Computed values

At the HISS level, CaZnIn4 (Cmcm) shows a computed energy gap of 0.00 eV.
According to r2SCAN+SOC, Pt4MoW(110) (P4/mmm, tetragonal) (3.9 Å film) has a DOS within ~0.2 eV of EF of 1.032 states/eV per atom.
At the r2SCAN+SOC level, indium substituting for mercury (9-fold site) in Hg3Ca5 (Fmmm, orthorhombic) (1 in 12) (remark: doubtful: it includes the strain energy of another functional's geometry) shows a substitution energy of 0.39 eV.
According to HSE06, the (110) surface of Ti3Ni5 (P4/mmm) (8.7 Å film) (remark: doubtful: it includes the strain energy of another functional's geometry) has a surface energy of 1.99 J m⁻².
At the r²SCAN level, NiPt2Mg(100) (I4/mmm, tetragonal) (3.9 Å film) shows a computed energy gap of 0.00 eV.
At the EAM (force field) level, Co2ZrMg(110) (Fm-3m, cubic) (6.5 Å film) shows a surface energy of 1.47 J m⁻².
According to r²SCAN, a neutral gallium vacancy defect in GaZnBa (Pnma, orthorhombic) (24-atom cell) has an average outward displacement of the defect's nearest neighbors of 0.272 Å and a largest host-atom relaxation distance of 0.300 Å.
According to r2SCAN+rVV10, a neutral bismuth vacancy defect (site 4 of 4) in BiI (P-1, triclinic) (32-atom cell, Bi-rich) has an E_f of 1.39 eV.
At the PBEsol level, Al3GaP2Sb2 (Pm) shows a longitudinal sound speed in the polycrystalline material of 5.333 km s⁻¹, a S-wave velocity of the polycrystalline material of 2.961 km s⁻¹ and a Debye temperature from elastic wave velocities of 338.7 K.
At the PBEsol level, In5Pt (Fmmm, orthorhombic) shows a DOS within ~0.4 eV of EF of 0.257 states/eV per atom.
At the r²SCAN level, W3B2(101) (P4/mbm, tetragonal) (5.6 Å film) shows a surface energy of 3.44 J m⁻².
According to HSE06, Ga8PAs6Sb (Pm, monoclinic) has a computed max. energy gap near EF of 0.942 eV and a computed occupied-unoccupied gap of 0.942 eV.
At the PBEsol level, MnCr2TiO8 (Cm, monoclinic) shows a longitudinal sound speed in the polycrystalline material of 8.376 km s⁻¹, a S-wave velocity of the polycrystalline material of 4.178 km s⁻¹ and a Debye temperature from elastic wave velocities of 628.0 K.
At the r²SCAN level, tantalum substituting for cobalt in CsCl-type CoSi (1 in 16) (remark: doubtful) shows a substitution energy of 1.63 eV.
At the PBEsol level, W2CoPt (I4/mmm) shows a C13 of 231.7 GPa, a C33 of 487.4 GPa, a C44 of 190.4 GPa and a ν (Hill average) of 0.307.
At the r²SCAN level, ZnLaSi(100) (I-4m2, tetragonal) (8.5 Å film) shows an E_vac − EF of 3.31 eV.
According to r2SCAN+D3(BJ), a 2D sheet of Ta2Hf3Se10 (C2/m, monoclinic) (1 layer) has a mean NN distance of 2.625 Å, a vertical distance between the top and bottom atoms of 3.311 Å, a lattice parameter a of 3.645 Å and a lattice parameter b of 31.61 Å.
At the r²SCAN level, VAu (P21/m) shows a S-wave velocity of the polycrystalline material of 1.110 km s⁻¹ and a Debye temperature from elastic wave velocities of 151.1 K.
According to SCAN+rVV10, AgAuCd4Ga2O8 (C2) (remark: doubtful: it includes the strain energy of another functional's geometry) has a ΔE_mix vs. Aem2 AgCd2GaO4 and Aem2 AuCd2GaO4 of -0.499 meV/atom.
At the r2SCAN+rVV10 level, Ti substituting for Pb in α-PbO (P4/nmm) (1 in 16) shows a substitution energy of -2.32 eV.
According to r²SCAN, SnV5 (Cmmm, orthorhombic) has a DOS within ~0.4 eV of EF of 0.888 states/eV per atom.
According to r2SCAN+D3(BJ), a sheet of SrMgBiI (R-3m) (1 layer) has a computed minimum direct energy gap of 1.910 eV.
According to PBEsol, hafnium substituting for calcium in Mg3CaBa2 (P4/mmm, tetragonal) (1 in 4) has a DOS within ~0.4 eV of EF of 0.956 states/eV per atom.
At the r²SCAN level, VTaB3(001) (Cmcm, orthorhombic) (7.6 Å film) shows a surface energy of 3.25 J m⁻².